Calculated properties

Q: What does r²SCAN give for CaPdF6 in Fm-3m (remark: doubtful)?
A: The electron band mass is 1.75 m_e.

Q: What does WC give for Cs1 Ir1 Se2 in P63/mmc, #194?
A: The electron band mass is 0.31 m_e.

Q: What does r²SCAN give for BaSrGe in F-43m?
A: The electron band mass is 1.10 m_e.

Q: What does HISS give for Mg5 Ni1 O6 in C2/m, #12 (remark: doubtful)?
A: The electron band mass is 4.65 m_e.

Q: What does r²SCAN give for Mg1 Pb1 Sn1 Te3 in Imm2, #44?
A: The electron band mass is 0.22 m_e.

Task: estimate the DFT-LDA result for C2 Si1 Ti1 in P63mc, #186.
Answer: electron band mass 0.33 m_e

Q: What does r²SCAN give for Ba2 Br2 Hg1 O2 in C2/m, #12?
A: The electron band mass is 0.54 m_e.

Q: What does r²SCAN give for Ag4 Br5 Na1 in I4/mmm, #139?
A: The electron band mass is 0.24 m_e.